Computed values

When B2Ga2InP5 in Cm is calculated with r2SCAN, the calculated direct band gap is 0.523 eV.
When SrLa2Se2F4 in I4/mmm is calculated with PBEsol, the average volume per atom is 19 A^3/atom.
When cadmium manganese sulfide (Cd2MnS3) in P63mc ((11-20) plane strained biaxially by +1%) is calculated with PBEsol+DMFT (remark: not the ground state), the calculated band gap is 1.7 eV.
When rubidium lead bromide (RbPbBr3) in Pnma is calculated with PBEsol, the mean clamped-ion dielectric constant is 4.140 and the static refractive index n(0) averaged over directions is 2.035.
We ran r2SCAN on intermetallic NbRu3 in R-3m and found that its lattice constant a is 5.474 angstrom, its unit cell dimension c is 6.708 angstrom, its volumetric mass density is 11.34 g/cc, its mean nearest-neighbour distance is 2.737 angstrom and its mean bond length at the Nb site for 12-fold coordination is 2.737 angstrom.
When GeSe2SiTh2 in Immm is calculated with PBEsol (remark: doubtful: the cell and its end members may not have kept one structure), the ΔE_mix vs. I4/mmm ThSiSe and I4/mmm ThGeSe is 2.782 meV per atom.
When intermetallic YCuZn in Cmcm is calculated with PBEsol, the speed of sound (longitudinal, polycrystalline) is 4.493 km s⁻¹, the transverse acoustic velocity v_T in polycrystalline form is 2.347 km s⁻¹ and the Debye temperature from elastic wave velocities is 298.8 K.
When AlB2GaO7Sr in R3 ((0001) plane strained biaxially by -3%) is calculated with PBEsol, the lowest optical-branch frequency at the BZ center (negative for an imaginary mode) is -51.66 cm^-1.
When Ta2AlC in R3m is calculated with PET-OMat-S (machine-learned potential), the average volume per atom is 15 A^3/atom.
When intermetallic CaRhSn in P4/nmm is calculated with HSE12s, the average volume per atom is 23 A^3/atom.
We ran LDA on Pb4CdSe5 in I4/m (remark: doubtful: it includes the strain energy of another functional's geometry) and found that its ΔH_f is -0.5 eV/atom.
We ran HSE06 on intermetallic Eu2Bi3 in Immm and found that its near-Fermi-level density of states (DOS, window half-width ≈ 0.2 eV) is 0.375 states/eV per atom, its near-E_F spin polarization is 3.27 % and its highest spin magnetic moment among all atomic sites is 7.003 μB.
We ran WC on defect chalcopyrite Al2Se4Zn (remark: doubtful: it includes the strain energy of another functional's geometry) and found that its ΔH_f is -0.8 eV/atom.
As measured, unstrained O2Si (phase not stated) has a band gap of 9.0 eV (300 K). When coesite (O2Si) in C2/c ((010) plane strained biaxially by +1%) is calculated with B3LYP, the calculated band gap is 7.9 eV.
We ran PET-OMat-S (machine-learned potential) on lanthanum palladium phosphide (LaPdP) in P63/mmc and found that its lowest optical-branch frequency at the BZ center (negative for an imaginary mode) is 62.76 cm^-1.
We ran rVV10 on Nb2S2Se4Ta in P3m1 and found that its near-Fermi-level density of states (DOS, window half-width ≈ 0.2 eV) is 0.649 states/eV per atom.
When potassium gold chloride (KAuCl2) in R-3m is calculated with PET-OMat-S (machine-learned potential), the average volume per atom is 40 A^3/atom.
We ran HLE16 on Ga4P4SZn in R3m and found that its m_h* (harmonic average over directions) is 0.361 m_e.
We ran r2SCAN+rVV10 on Ge3SeSn2Te4 in R3m ((11-20) plane strained biaxially by -2.4%) and found that its strain energy E_s is 8.905 meV per atom and its mean in-plane normal stress in the tension-positive convention is -2.247 GPa.
When SiSb2S4 in R-3m is calculated with LDA (remark: doubtful: it includes the strain energy of another functional's geometry), the ΔH_f is -0.3 eV/atom.
When intermetallic VFeCoGa in F-43m (+1.6% equibiaxial strain in (001), other strain components zero) is calculated with PBEsol, the lowest optical-branch frequency at the BZ center (negative for an imaginary mode) is 190.7 cm^-1.
We ran r2SCAN on rubidium silver bromide (RbAgBr2) in P4/nmm and found that its calculated band gap is 2.3 eV.
We ran PBEsol on hafnium zirconium vanadium nitride (HfZr2VN4) in P3m1 and found that its near-Fermi-level density of states (DOS, window half-width ≈ 0.2 eV) is 0.522 states/eV per atom, its Hill shear modulus is 138.1 GPa, its Young's modulus (Voigt–Reuss–Hill average) is 354.8 GPa, its C11 is 484.4 GPa, its C12 is 154.9 GPa and its C13 is 163.0 GPa.
When MoSSe in P21/m (on the lattice of ZrSSe) is calculated with r2SCAN+rVV10, the near-Fermi-level density of states (DOS, window half-width ≈ 0.2 eV) is 0.633 states/eV per atom.